Simulation summary

o-hafnium(IV) oxide in Pca2$_1$, complex formed by a scandium-on-hafnium substitution and a titanium-on-hafnium substitution ($\mathrm{Sc_{Hf}}$–$\mathrm{Ti_{Hf}}$), charge 0, spin 1/2, about C1 symmetry, nucleus: O with 3 Hf at 2.02 to 2.20 Å, 2.59 Å from the atom with the most spin / HSE06 (remark: a lower, rearranged state exists; the electron may be partly the host's own) / isotropic ¹⁷O hyperfine coupling a: -12.4 MHz / axial ¹⁷O hyperfine coupling b (A∥ = a + 2b): -11.7 MHz / quadrupole coupling eQVzz/h of ¹⁷O: 2.00 MHz / field-gradient asymmetry η: 0.52 / net spin on the atom (in its Voronoi cell): 0.066 electrons / net s spin on the atom (in its PAW sphere): 0.002 electrons
HfZrO4 in Pc, C on O's site next to Si on Hf's site, polar orthorhombic phase, Hf and Zr in alternate (001) planes, charge -1, spin 1/2, on the O site with 2 Hf and 2 Zr at a mean 2.19 Å, about C1 symmetry, nucleus: O with 2 Zr at 2.12 to 2.26 Å and 2 Hf at 2.15 to 2.29 Å, 2.79 Å from the atom with the most spin / PBEsol on HSE06 geometries (remark: this charge is never the stable one) / isotropic ¹⁷O hyperfine coupling a: -6.93 MHz / axial ¹⁷O hyperfine coupling b (A∥ = a + 2b): -4.08 MHz / quadrupole coupling eQVzz/h of ¹⁷O: -1.00 MHz / net spin on the atom (in its Voronoi cell): 0.032 electrons
α-Al2O3 in R-3c, Tc on Al's site, charge +1, spin 3/2, about C3 symmetry, nucleus: O with 3 Al at 1.86 to 2.01 Å and 1 Tc at 1.96 Å, 1.96 Å from the atom with the most spin, mean of 3 alike / HSE06 / isotropic ¹⁷O hyperfine coupling a: -1.73 MHz / axial ¹⁷O hyperfine coupling b (A∥ = a + 2b): 3.22 MHz / net spin on the atom (in its Voronoi cell): 0.112 electrons / net s spin on the atom (in its PAW sphere): 0.001 electrons / net p spin on the atom (in its PAW sphere): 0.059 electrons
alpha-quartz SiO2 in P3221, S on O's site next to Zr on Si's site, charge +3, spin 1/2, about C1 symmetry, nucleus: O with 1 S at 1.58 Å and 1 Si at 1.74 Å, 1.58 Å from the atom with the most spin / r²SCAN on HSE06 geometries (remark: in a test radical the isotropic part was over 25% off the all-electron value) / isotropic ¹⁷O hyperfine coupling a: -30.2 MHz / axial ¹⁷O hyperfine coupling b (A∥ = a + 2b): -30.5 MHz
monoclinic ZrO2 in P21/c, Ti on Zr's site next to a vacancy of O, charge +1, spin 1/2, on the O site with 3 Zr at a mean 2.09 Å, about C1 symmetry, nucleus: O with 1 Ti at 2.02 Å and 3 Zr at 2.15 to 2.27 Å, 2.02 Å from the atom with the most spin / r²SCAN on HSE06 geometries (remark: in a test radical the isotropic part was over 25% off the all-electron value) / isotropic ¹⁷O hyperfine coupling a: -3.47 MHz / axial ¹⁷O hyperfine coupling b (A∥ = a + 2b): -3.03 MHz
anatase titanium(IV) oxide in I4$_1$/amd, cobalt-on-titanium substitution ($\mathrm{Co_{Ti}}$), charge +2, spin 3/2, about C1 symmetry, nucleus: O with 3 Ti at 1.91 to 2.00 Å, 4.19 Å from the atom with the most spin / r²SCAN on HSE06 geometries (remark: a lower, rearranged state exists; in a test radical the isotropic part was over 25% off the all-electron value) / isotropic ¹⁷O hyperfine coupling a: -2.50 MHz / axial ¹⁷O hyperfine coupling b (A∥ = a + 2b): -1.96 MHz
β-gallium sesquioxide, complex formed by an aluminum-on-gallium substitution and a lithium-on-gallium substitution ($\mathrm{Al_{Ga}}$–$\mathrm{Li_{Ga}}$), charge 0, spin 1, on the Ga site with 4 O at a mean 1.84 Å and the Ga site with 6 O at a mean 2.00 Å, about C1 symmetry, nucleus: O with 3 Ga at 1.85 to 1.99 Å, 3.94 Å from the atom with the most spin / r²SCAN on HSE06 geometries (remark: in a test radical the isotropic part was over 25% off the all-electron value) / isotropic ¹⁷O hyperfine coupling a: -18.2 MHz / axial ¹⁷O hyperfine coupling b (A∥ = a + 2b): -13.2 MHz
cubic yttrium sesquioxide in Ia$\bar{3}$, complex formed by a zirconium-on-yttrium substitution and a vacant oxygen site ($\mathrm{Zr_{Y}}$–$\mathrm{Va_{O}}$), charge 0, spin 1/2, on the Y site with 6 O at a mean 2.28 Å, about C1 symmetry, nucleus: O with 1 Zr at 2.14 Å and 3 Y at 2.24 to 2.30 Å, 2.14 Å from the atom with the most spin / HSE06 / isotropic ¹⁷O hyperfine coupling a: -4.13 MHz / axial ¹⁷O hyperfine coupling b (A∥ = a + 2b): -3.77 MHz / net spin on the atom (in its Voronoi cell): 0.054 electrons / net p spin on the atom (in its PAW sphere): 0.011 electrons
A-lanthanum sesquioxide, titanium-on-lanthanum substitution ($\mathrm{Ti_{La}}$), charge 0, spin 1/2, about Cs symmetry, nucleus: O with 1 Ti at 1.91 Å and 3 La at 2.50 to 2.58 Å, 1.91 Å from the atom with the most spin, mean of 2 alike / HSE06 / isotropic ¹⁷O hyperfine coupling a: 3.99 MHz / axial ¹⁷O hyperfine coupling b (A∥ = a + 2b): -0.99 MHz / quadrupole coupling eQVzz/h of ¹⁷O: -0.16 MHz / field-gradient asymmetry η: 0.09 / net spin on the atom (in its Voronoi cell): -0.001 electrons / net s spin on the atom (in its PAW sphere): -0.001 electrons
hafnon (hafnium(IV) silicate), cobalt-on-hafnium substitution ($\mathrm{Co_{Hf}}$), charge +1, spin 3, about C1 symmetry, nucleus: O with 1 Si at 1.63 Å, 1 Co at 1.97 Å and 1 Hf at 2.25 Å, 1.97 Å from the atom with the most spin / PBEsol on HSE06 geometries (remark: a lower, rearranged state exists; the ground state is unsure) / isotropic ¹⁷O hyperfine coupling a: -12.9 MHz / axial ¹⁷O hyperfine coupling b (A∥ = a + 2b): 2.51 MHz / net spin on the atom (in its Voronoi cell): 0.186 electrons
rock-salt magnesium monoxide, complex formed by a nitrogen-on-oxygen substitution and a titanium-on-magnesium substitution ($\mathrm{N_{O}}$–$\mathrm{Ti_{Mg}}$), charge +2, spin 1/2, about C2v symmetry, nucleus: O with 6 Mg at 2.09 to 2.16 Å, 2.91 Å from the atom with the most spin, mean of 2 alike / DD-PBE0 on HSE06 geometries / isotropic ¹⁷O hyperfine coupling a: -11.5 MHz / axial ¹⁷O hyperfine coupling b (A∥ = a + 2b): -8.45 MHz / quadrupole coupling eQVzz/h of ¹⁷O: -0.91 MHz / net spin on the atom (in its Voronoi cell): 0.047 electrons
tetragonal SrTiO3 in I4/mcm, Mg on Ti's site next to interstitial H, charge 0, spin 1/2, about C1 symmetry, nucleus: O with 1 Ti at 2.02 Å, 1 Mg at 2.05 Å and 3 Sr at 2.77 to 2.81 Å, with the most spin / HSE06 (remark: this charge is never the stable one; some of the distortion may be the host's own) / isotropic ¹⁷O hyperfine coupling a: -38.8 MHz / axial ¹⁷O hyperfine coupling b (A∥ = a + 2b): -112 MHz / quadrupole coupling eQVzz/h of ¹⁷O: -13.8 MHz / field-gradient asymmetry η: 0.11 / net spin on the atom (in its Voronoi cell): 0.754 electrons / net s spin on the atom (in its PAW sphere): 0.010 electrons
wurtzite zinc monoxide, osmium-on-zinc substitution ($\mathrm{Os_{Zn}}$), charge +1, spin 3/2, about Cs symmetry, nucleus: O with 3 Zn at 1.95 to 1.97 Å and 1 Os at 2.25 Å, 2.25 Å from the atom with the most spin / r²SCAN on HSE06 geometries (remark: the ground state is unsure; in a test radical the isotropic part was over 25% off the all-electron value) / isotropic ¹⁷O hyperfine coupling a: -46.2 MHz / axial ¹⁷O hyperfine coupling b (A∥ = a + 2b): -5.11 MHz
rutile germanium(IV) oxide, complex formed by a fluorine-on-oxygen substitution and a nitrogen-on-oxygen substitution ($\mathrm{F_{O}}$–$\mathrm{N_{O}}$), charge +1, spin 1/2, about C2v symmetry, nucleus: O with 3 Ge at 1.88 to 1.91 Å, 3.18 Å from the atom with the most spin, mean of 2 alike / HSE06 / isotropic ¹⁷O hyperfine coupling a: 0.44 MHz / axial ¹⁷O hyperfine coupling b (A∥ = a + 2b): -0.73 MHz / quadrupole coupling eQVzz/h of ¹⁷O: 7.92 MHz / field-gradient asymmetry η: 0.10 / net spin on the atom (in its Voronoi cell): 0.003 electrons / net p spin on the atom (in its PAW sphere): 0.002 electrons